Computed values

DFT (PBE) predicts that BaSrTi2O6 (P4/mmm) (+1.5% uniaxial strain along [001]) has an average lateral strain of -0.366 %. DFT (PBEsol) predicts that SnCdSb2 (R3m) (+1.5% uniaxial deformation along [1-100]) has an average lateral strain of -0.570 %. DFT (PBE) predicts that W8TiHf3 (R3m) (-0.8% uniaxial deformation along [0001]) has an average lateral strain of 0.242 %. DFT (PBEsol) gives AgNi (R-3m) (+0.5% uniaxial deformation along [0001]) an average lateral strain of -0.128 %. rev-vdW-DF2 gives VSnPtSe6 (P3m1) (+1.5% uniaxial strain along [11-20]) an average lateral strain of -0.578 %. DFT (r2SCAN) predicts that MoW2ZrN4 (P3m1) (+3% uniaxial deformation along [11-20]) has an average lateral strain of -0.739 %. PBE+D3(BJ) gives 1T-tin diselenide (-0.75% uniaxial deformation along [0001]) an average lateral strain of 0.109 %. DFT (r2SCAN) predicts that InAuO2 (R-3m) (-2% uniaxial deformation along [11-20]) has an average lateral strain of 0.542 %.